Calculated properties

cubic ordered Mg₀.₂₅Zn₀.₇₅Se in P4̄3m, Mo substitutional on Mg, atomically ordered alloy by r2SCAN with HSE06 band edges => highest thermodynamically stable charge state 2 e
rock-salt PbSe, La substitutional on Pb by DFT-HSE06 (remark: a further charge may be stable; this method missed its lab check) => highest thermodynamically stable charge state 1 e, minimum stable charge q_min 0.00 e
cubic CdTe, Ta substitutional on Cd by DD-RSH-CAM (remark: a charge may not be stable) => highest thermodynamically stable charge state 3 e